Simulation summary

We ran HSE06 on In1 Pd1 Pt1 Y1 (P6₃mc, #186) (remark: doubtful: it includes the strain energy of another functional's geometry) and found that its E_f is -1.09 eV/atom. When Zr2V2S7Se (Cm) (on the lattice of Zr2Sn2S7Se) is calculated with EV93, the largest local magnetic moment (spin contribution) is 1.358 μ_B. We ran r²SCAN on Ga6 Ni1 Sr1 (P4/mmm, #123) and found that its DOS within ~0.2 eV of E_F is 0.258 states/eV per atom, its polycrystalline shear modulus in the Voigt-Reuss-Hill approximation is 38.82 GPa, its Young's modulus E in the Hill approximation is 99.48 GPa, its C11 is 136.4 GPa, its C12 is 29.89 GPa and its C13 is 52.92 GPa. When Ta7 W1 (Cmmm, #65) (-2% [100] uniaxial strain) is calculated with r²SCAN, the lattice parameter a is 6.447 Å, the cell length b is 13.28 Å, the length of lattice vector c is 3.308 Å, the density is 17.00 g cm⁻³, the average nearest-neighbor distance ⟨d_NN⟩ is 2.824 Å and the d_min(W–first shell) is 2.803 Å. We ran r2SCAN+rVV10 on SnTiSSe3 (Pm) and found that its average nearest-neighbor distance at the 6-coordinate Sn site is 2.677 Å. We ran PBEsol0 on BaTiS4 (C2/c) and found that its calculated VBM–CBM gap is 3.00 eV. We ran LDA on Cr2 Mo1 Zn12 (I4/m, #87) and found that its DOS within ~0.4 eV of E_F is 0.520 states/eV per atom, its spin polarization near E_F is -11.97 % and its largest local magnetic moment (spin contribution) is 3.193 μ_B. When Hf6 Pb2 Rh1 (P6̄2m, #189) (+1% [0001] uniaxial strain) is calculated with r²SCAN, the volume is 21.6 Å^3/atom. When InAlSb2 (R3m) (+1% biaxial strain in the (0001) plane) is calculated with rev-vdW-DF2 (remark: without LO-TO splitting), the highest-frequency Γ mode without LO–TO splitting is 295 cm^-1. When Br1 Ca2 Fe1 O3 (P4/nmm, #129) is calculated with rVV10 (remark: not the ground state), the E_f is -2.38 eV/atom. We ran HSE12s on As2 S1 Sc3 (P3̄m1, #164) and found that its calculated VBM–CBM gap is 0.00 eV. When C4 Fe8 Ga1 (I4/m, #87) is calculated with MACE-MPA-0 (machine-learned potential), the volume is 9.8 Å^3/atom. When Hf2GeSiO8 (P2/m) is calculated with PBEsol, the E_f is -2.85 eV/atom. When ordered Sc₂MnFeSi₁.₅Ge₀.₅ (Pm, #6) ((010) plane strained biaxially by +1.5%) is calculated with HSE12, the calculated VBM–CBM gap is 0.00 eV. We ran PBEsol on C5 Ge1 Si4 Sn2 (Pmm2, #25) (P = 5 GPa) and found that its DOS within ~0.4 eV of E_F is 0.098 states/eV per atom. When Cl2 Cr1 F1 (Immm, #71) is calculated with rev-vdW-DF2, the largest local magnetic moment (spin contribution) is 2.823 μ_B, the magnetocrystalline anisotropy energy (positive for an easy axis) is 0.013 meV per atom, the MAE density (easy axis if positive) is 0.111 MJ/m³ and the orbital magnetic moment of the most magnetic element is -0.032 μ_B. When CoNiAg6 (Cmmm) is calculated with HSE06 (remark: doubtful), the spin polarization near E_F is -7.56 %. We ran r2SCAN+rVV10 on Ni2BiCuIn8 (P422) and found that its DOS within ~0.4 eV of E_F is 0.424 states/eV per atom. When Cd4 Sb2 Te1 (I4/mmm, #139) is calculated with PBEsol, the volume is 31.3 Å^3/atom. When YCdAsO (P4/nmm) is calculated with r²SCAN, the hole conductivity effective mass (directional harmonic mean) is 0.406 mₑ, the polycrystalline shear modulus in the Voigt-Reuss-Hill approximation is 32.35 GPa, the Young's modulus E in the Hill approximation is 85.12 GPa, the C11 is 167.0 GPa and the C12 is 43.22 GPa. We ran r²SCAN on Cu2 O4 Pd1 Pt1 (P2/m, #10) (-3% [001] uniaxial strain) and found that its length of lattice vector c is 6.035 Å, its density is 9.188 g cm⁻³, its average nearest-neighbor distance ⟨d_NN⟩ is 1.919 Å, its d_min(Pt–first shell) is 1.919 Å, its maximum first-shell Pt–neighbour separation r_max is 1.919 Å and its average lateral strain is 1.890 %. We ran TM on ordered SnS₀.₂SeTe₀.₈ (P3m1, #156) and found that its calculated VBM–CBM gap is 0.00 eV. We ran HSE06 on Bi2 O2 S1 (Pnnm, #58) (P = 4.5 GPa) and found that its volume is 16.7 Å^3/atom. We ran PBEsol on In4 Li1 Y5 (P4/mmm, #123) (P = 2 GPa) and found that its calculated VBM–CBM gap is 0.00 eV. When Ca2NiO4 (I4/mmm) (spins alternating (101) planes) is calculated with PBEsol, the DOS within ~0.4 eV of E_F is 0.873 states/eV per atom, the largest local magnetic moment (spin contribution) is 0.019 μ_B and the relative energy E_rel (FM-initialized state taken as zero) is -93.33 meV per Ni atom. We ran HSE06@PBE on ordered MgS₀.₅Se₀.₅ (Pmmn, #59) and found that its calculated VBM–CBM gap is 2.89 eV. When B2 Bi1 K1 O6 (R3̄, #148) is calculated with optB88-vdW, the volume is 13.8 Å^3/atom. When hcp Cu (P63/mmc) is calculated with r²SCAN, the lattice parameter a is 2.534 Å, the length of lattice vector c is 4.135 Å, the density is 9.182 g cm⁻³, the average nearest-neighbor distance ⟨d_NN⟩ is 2.532 Å, the d_min(Cu–first shell) is 2.532 Å and the maximum first-shell Cu–neighbour separation r_max is 2.534 Å. In experiments on Cu (Fm-3m), the density is 8.9 g/cm³ (300 K). When YInTeSe (R3m) is calculated with SevenNet-0 (machine-learned potential), the E_f is -1.17 eV/atom. When Ag3 Pd5 (Cm, #8) is calculated with PBEsol, the calculated VBM–CBM gap is 0.00 eV. We ran PBEsol+SOC on Co3 Ru5 (Im3̄m, #229) and found that its DOS within ~0.2 eV of E_F is 2.162 states/eV per atom, its largest local magnetic moment (spin contribution) is 1.430 μ_B and its largest absolute orbital contribution to an atom's magnetic moment is 0.098 μ_B. We ran PBEsol on IrPtNi2Si5 (Imm2) and found that its E_f is -0.45 eV/atom.